Calculated properties

crystal; system; theory; remark; electronic energy of the first transition state relative to the separated reactants (Ge-O forms, Ge-Si breaks and H transfer) [kJ/mol]
the aqueous cleavage of the Ge-Si bond of GeH(GeH3)(SiH3)-SiH3 (a cluster model of SiGe) by OH⁻; 3 further explicit waters, etchant at 1 mol/L, direct path with no adduct; ωB97M-V/SMD//B3LYP-D4; "this method missed its lab check; no saddle was found, so a constrained structure stands in for it"; 64.9